Computed values

Task: estimate the DFT-HSE06 result for the lanthanum-carbon pair (La<sub>Zr</sub>–C<sub>O</sub>) in monoclinic zirconium(IV) oxide in P2<sub>1</sub>/c, #14 (charge 0, spin 1/2, on the O site with 4 Zr at a mean 2.21 Å, about C1 symmetry, nucleus: O with 1 C at 1.39 Å and 3 Zr at 2.23 to 2.45 Å, 1.39 Å from the atom with the most spin).
Answer: ¹⁷O A-tensor eigenvalue of smallest magnitude 9.63 MHz, ¹⁷O HFC principal value A<sub>ii</sub> (second largest in magnitude) 11.4 MHz, ¹⁷O A-tensor eigenvalue of largest magnitude -90.5 MHz and core-polarisation term of the isotropic ¹⁷O HFCC 28.2 MHz

Task: estimate the DFT-HSE06 result for the silicon-boron pair (Si<sub>Hf</sub>–B<sub>Si</sub>) in hafnium(IV) silicate in I4<sub>1</sub>/amd, #141 (charge -2, spin 1/2, about Cs symmetry, nucleus: O with 1 Si at 1.60 Å and 1 Hf at 2.17 Å, 2.28 Å from the atom with the most spin).
Answer: ¹⁷O A-tensor eigenvalue of smallest magnitude -107 MHz, ¹⁷O HFC principal value A<sub>ii</sub> (second largest in magnitude) -107 MHz, ¹⁷O A-tensor eigenvalue of largest magnitude -132 MHz and core-polarisation term of the isotropic ¹⁷O HFCC 4.86 MHz

Q: What does DFT-HSE06 give for the scandium-carbon pair (Sc<sub>Hf</sub>–C<sub>O</sub>) in monoclinic hafnium(IV) oxide (charge 0, spin 1/2, on the O site with 3 Hf at a mean 2.08 Å, about C1 symmetry, nucleus: O with 1 C at 1.39 Å, 1 Sc at 2.11 Å and 2 Hf at 2.23 to 2.73 Å, 1.39 Å from the atom with the most spin)?
A: The ¹⁷O A-tensor eigenvalue of smallest magnitude is 4.04 MHz, the ¹⁷O HFC principal value A<sub>ii</sub> (second largest in magnitude) is 6.21 MHz, the ¹⁷O A-tensor eigenvalue of largest magnitude is -50.4 MHz and the core-polarisation term of the isotropic ¹⁷O HFCC is 14.7 MHz.

Q: What does DFT-HSE06 give for the oxygen-hafnium pair (O<sub>i</sub>–Hf<sub>Al</sub>) in α-aluminum(III) oxide (charge 0, spin 1/2, about C1 symmetry, nucleus: O with 2 O at 1.88 to 2.12 Å, 2 Al at 1.89 to 1.91 Å and 1 Hf at 2.08 Å, part of the defect, 1.88 Å from the atom with the most spin) (remark: this charge is never the stable one)?
A: The ¹⁷O A-tensor eigenvalue of smallest magnitude is -45.0 MHz, the ¹⁷O HFC principal value A<sub>ii</sub> (second largest in magnitude) is -45.9 MHz, the ¹⁷O A-tensor eigenvalue of largest magnitude is -254 MHz and the core-polarisation term of the isotropic ¹⁷O HFCC is 57.7 MHz.

Q: What does DFT-HSE06 give for the yttrium-aluminum pair (Y<sub>Zr</sub>–Al<sub>Hf</sub>) in ordered Hf<sub>0.5</sub>Zr<sub>0.5</sub>O<sub>2</sub> in Pc, #7 (polar orthorhombic phase, Hf and Zr in alternate (001) planes, charge -1, spin 1/2, about C1 symmetry, nucleus: O with 1 Al at 1.93 Å, 1 Hf at 2.37 Å and 1 Y at 2.45 Å, with the most spin) (remark: this charge is never the stable one)?
A: The ¹⁷O A-tensor eigenvalue of smallest magnitude is 72.9 MHz, the ¹⁷O HFC principal value A<sub>ii</sub> (second largest in magnitude) is 74.1 MHz, the ¹⁷O A-tensor eigenvalue of largest magnitude is -294 MHz and the core-polarisation term of the isotropic ¹⁷O HFCC is 105 MHz.

Task: estimate the DFT-HSE06 result for the vacancy-silver pair (V<sub>O</sub>–Ag<sub>Zn</sub>) in wurtzite zinc monoxide (charge 0, spin 1/2, about Cs symmetry, nucleus: O with 4 Zn at 1.94 to 2.01 Å, 4.06 Å from the atom with the most spin, mean of 2 alike) (remark: this charge is never the stable one).
Answer: ¹⁷O A-tensor eigenvalue of smallest magnitude -9.24 MHz, ¹⁷O HFC principal value A<sub>ii</sub> (second largest in magnitude) -9.27 MHz, ¹⁷O A-tensor eigenvalue of largest magnitude -22.4 MHz and core-polarisation term of the isotropic ¹⁷O HFCC 3.44 MHz

Q: What does DFT-HSE06 give for Li on Ga's site next to N on O's site in beta-Ga2O3 in C2/m (charge +1, spin 1, on the Ga site with 4 O at a mean 1.84 Å and the O site with 3 Ga at a mean 1.91 Å, about C1 symmetry, nucleus: O with 3 Ga at 1.84 to 1.92 Å, 2.61 Å from the atom with the most spin)?
A: The ¹⁷O A-tensor eigenvalue of smallest magnitude is -5.56 MHz, the ¹⁷O HFC principal value A<sub>ii</sub> (second largest in magnitude) is -5.93 MHz, the ¹⁷O A-tensor eigenvalue of largest magnitude is -12.6 MHz and the core-polarisation term of the isotropic ¹⁷O HFCC is 1.61 MHz.

Q: What does DFT-HSE06 give for Al on Si's site next to interstitial Li in alpha-quartz SiO2 in P3221 (charge -1, spin 1/2, about C1 symmetry, nucleus: O with 2 Si at 1.60 to 1.63 Å, 3.34 Å from the atom with the most spin) (remark: this charge is never the stable one)?
A: The ¹⁷O A-tensor eigenvalue of smallest magnitude is -93.8 MHz, the ¹⁷O HFC principal value A<sub>ii</sub> (second largest in magnitude) is -94.5 MHz, the ¹⁷O A-tensor eigenvalue of largest magnitude is -108 MHz and the core-polarisation term of the isotropic ¹⁷O HFCC is 1.60 MHz.

Task: estimate the DFT-HSE06 result for the sodium-lithium pair (Na<sub>Mg</sub>–Li<sub>Mg</sub>) in rocksalt magnesium monoxide (charge 0, spin 1, about C2v symmetry, nucleus: O with 6 Mg at 2.10 to 2.17 Å, 2.73 Å from the atom with the most spin, mean of 2 alike) (remark: HSE06, which gave the structure, may spread the hole too far).
Answer: ¹⁷O A-tensor eigenvalue of smallest magnitude 3.50 MHz, ¹⁷O HFC principal value A<sub>ii</sub> (second largest in magnitude) 3.52 MHz, ¹⁷O A-tensor eigenvalue of largest magnitude -28.9 MHz and core-polarisation term of the isotropic ¹⁷O HFCC 9.12 MHz